Computed values

| formula | space group | case | functional | result |
|---|---|---|---|---|
| ScHf6N8 | Fm-3m | - | r2SCAN meta-GGA | ω$_{max}$ 632 cm⁻¹; average phonon frequency 350 cm⁻¹; Debye temperature from the mean phonon frequency 672 K; maximum phonon gap 101 cm⁻¹; vibrational zero-point energy 65.2 meV/atom; specific heat c$_{v}$ at 298 K 0.234 J/(g K) |
| Bi$_{7}$Ta$_{3}$O$_{18}$ | P1, no. 1 | - | r2SCAN meta-GGA | frequency of the strongest IR mode 139 cm⁻¹; absolute infrared intensity of the most intense band 2328 km/mol; total IR intensity 42383 km/mol; highest LO frequency of the IR-active modes 910 cm⁻¹ |
| Sr$_{2}$CaMoO$_{6}$ | Pmmn, no. 59 | mobile electrons | r2SCAN+SOC | thermopower at 300 K for a doping level of 1e+18 cm⁻³ -618 μV/K; thermopower at 300 K for a doping level of 1e+19 cm⁻³ -420 μV/K; thermopower at 300 K for a doping level of 1e+20 cm⁻³ -229 μV/K; thermopower at 300 K for a doping level of 1e+21 cm⁻³ -91 μV/K |
| CrB-type ThCo | - | - | r2SCAN meta-GGA | superconducting transition temperature for μ* = 0.10 0.90 K; superconducting transition temperature for μ* = 0.16 0.22 K |
| calcium borohydride borate | Cmc2$_{1}$, no. 36 | - | r2SCAN meta-GGA | ω$_{max}$ 2496 cm⁻¹; highest long-wavelength LO phonon frequency ω$_{LO}$ 2496 cm⁻¹; average phonon frequency 930 cm⁻¹; Debye temperature from the mean phonon frequency 1784 K; maximum phonon gap 1023 cm⁻¹; vibrational zero-point energy 172.9 meV/atom |
| Ba$_{2}$SiTe$_{2}$S$_{2}$ | P2$_{1}$/m, no. 11 | at a temperature of 300 K | r2SCAN+rVV10 | lattice thermal conductivity along the a axis 1.2 W/m·K; κ$_{L}$ along b 1.9 W/m·K; lattice thermal conductivity along the c axis 1.3 W/m·K |
| TiSn$_{2}$O$_{4}$ | P4$_{2}$/mbc, no. 135 | at a temperature of 300 K | r2SCAN meta-GGA | third-order anharmonic force in classically sampled thermal configurations as a percent of the harmonic force 17; four-phonon percentage of the total scattering rate of heat-carrying phonons 14; wave-like tunneling share of κ$_{L}$ in percent 17 |
| zirconium pyroarsenate | C2/c, no. 15 | mobile electrons | HSE06+SOC | thermopower at 900 K for a doping level of 1e+18 cm⁻³ -711 μV/K; thermopower at 900 K for a doping level of 1e+19 cm⁻³ -513 μV/K; thermopower at 900 K for a doping level of 1e+20 cm⁻³ -316 μV/K; thermopower at 900 K for a doping level of 1e+21 cm⁻³ -128 μV/K |